Computed values

Q: What does r²SCAN+rVV10 give for Hg2Zn2(SO4)3 (Cc)?
A: The net magnetic moment μ is 0.00 μB per atom.

Task: estimate the r2SCAN result for cubic AcRhH3 (Pm-3m).
Answer: ΔE_f -0.57 eV per atom

Task: estimate the r²SCAN+U result for CaFeO3 (Pnma).
Answer: volumetric mass density 4.46 g/cm^3, decomposition energy ΔE_d (compound minus competing phases) -18 meV atom⁻¹ and DOS at E_F 0.06 per eV per atom

Task: estimate the r2SCAN result for rhombohedral TaVC2 (R-3m).
Answer: maximum atomic magnetic moment μ_max 0.58 μB, net magnetization 0.00 T, abs(P(E_F)) 0.0 % and energy of the lowest non-ferromagnetic order relative to the ferromagnetic state -10 meV per magnetic atom

Task: estimate the r²SCAN+rVV10 result for AgHgGaSe3 (C2221).
Answer: theoretical E_g 1.02 eV

Q: What does r²SCAN+D4 give for trigonal GeAsTe4I3 (P3m1)?
A: The atomic volume is 34.3 Å³ per atom.

Task: estimate the r2SCAN result for monoclinic Li2Ba2CeO5 (C2/m).
Answer: atomic volume 15.1 Å³ per atom

Q: What does r²SCAN+rVV10 give for trigonal LiBaAgS2 (P3m1)?
A: The theoretical E_g is 2.09 eV.